Computed values

| Crystal | Case | Theory | Remark | Result |
|---|---|---|---|---|
| reaction MoF* → Mo* + F* on Mo(110) precovered with 10.7 F per nm² | A = 1.12 nm² | harmonic transition-state theory on rev-vdW-DF2 | this method missed its lab check on clean surfaces' barriers; the layer rearranges into a higher form than its reference, and a lower one may exist; the layer has a lower arrangement that the search missed; the saddle has no imaginary mode on a rigid slab | log10(k_f/s⁻¹) at 200 °C 6.8; log10(k_f/s⁻¹) at 300 °C 7.7; log10(k_f/s⁻¹) at 400 °C 8.3; log10 k_b (s⁻¹ per site, unit coverages) at 300 °C 9.8 |
| step in which adsorbed CH₂ and adsorbed O react to give adsorbed CH and adsorbed OH on Ru(0001) | - | harmonic transition-state theory on r2SCAN+rVV10//rev-vdW-DF2 | the same calculation in rev-vdW-DF2 missed its lab check on barriers | log10 of the forward rate coefficient in s⁻¹ per surface site at 200 °C, for unit coverages of the reactants -0.8; log10 of the forward rate coefficient in s⁻¹ per surface site at 300 °C, for unit coverages of the reactants 1.7; log10 of the forward rate coefficient in s⁻¹ per surface site at 400 °C, for unit coverages of the reactants 3.5; log10 k_b (s⁻¹ per site, unit coverages) at 300 °C 3.0 |